1. C$_{34}$H$_{20}$F$_4$O$_2$ (P-1, no. 2), at p = 1.5 GPa: rVV10 minimum optical phonon frequency ω$_{min}$ at the Γ point (imaginary modes negative) 62.20 cm-1
2. K2RbAsF6 (Fm-3m): DFT (PBEsol) computed electronic band gap 3.8 eV
3. La$_3$NbO$_7$ (Cmcm, no. 63), +2.4% [010] uniaxial strain: DFT (PBEsol) strain energy per atom 3.231 meV atom⁻¹, uniaxial tensile stress (negative in compression) 3.110 GPa
4. InAlPAs (Pmn21): HSE06@PBE computed electronic band gap 2.0 eV
5. HfTiMo$_2$Si$_4$ (Pmm2, no. 25): DFT (PBEsol) electronic density of states near the Fermi level (within about 0.2 eV) 0.432 states/eV per atom
6. Na$_2$SiSe$_3$ (Cmc2$_1$, no. 36): DFT (PBEsol) (remark: without LO-TO splitting) ω$_{max}$(Γ) 454 cm-1
7. Sr$_4$Zn$_3$Ga (Pmm2, no. 25): r2SCAN+SOC electronic density of states near the Fermi level (within about 0.2 eV) 0.791 states/eV per atom
8. Kr (R-3m, no. 166): r2SCAN+D3(BJ) (remark: doubtful: two programs disagree under rVV10) average volume per atom 46 Å3/atom
9. InGa$_6$As$_7$ (R3m, no. 160), ε$_{biax}$ = -2.4% in the (0001) plane: vdW-DF-cx (remark: doubtful: the gap is so narrow that the bands may be crossed or inverted) computed minimum vertical band gap 0.136 eV
10. B20 MnSi (P213), +1.5% uniaxial strain along [001], other dimensions held: DFT (PBEsol) electronic density of states near the Fermi level (within about 0.2 eV) 0.679 states/eV per atom, spin polarisation in the vicinity of the Fermi level -39.31 %, maximum local spin moment 0.963 Bohr magnetons, strain energy per atom 2.968 meV atom⁻¹, uniaxial tensile stress (negative in compression) 5.892 GPa; vs experimental value: unstrained MnSi (cubic B20, P213): ordered moment 0.4 μB (for Mn, helimagnetic ordered state)
11. HfNbSe2Te2 (P3m1): HISS electronic density of states near the Fermi level (within about 0.2 eV) 0.407 states/eV per atom
12. GeSi$_9$C$_2$ (P3m1, no. 156), cell parameters taken from SnSi$_9$C$_2$: rev-vdW-DF2 electronic density of states near the Fermi level (within about 0.4 eV) 0.130 states/eV per atom
13. PdNi5Te6Se2 (R3m), at 1 GPa: r2SCAN meta-GGA electronic density of states near the Fermi level (within about 0.4 eV) 0.578 states/eV per atom
14. In$_5$Al$_2$N$_3$P$_4$ (R3m, no. 160): PET-OMAD-S (machine-learned potential) average volume per atom 19 Å3/atom
15. C2Cl4N3P (Cmcm), at 2 GPa: r2SCAN+D3(BJ)-ATM computed minimum vertical band gap 3.822 eV
16. InSe (I4/mmm, no. 139), +1% biaxial strain in (001), no Poisson relaxation: PET-OMat-S (machine-learned potential) strain energy per atom 1.754 meV atom⁻¹, mean biaxial stress (tension positive) 1.060 GPa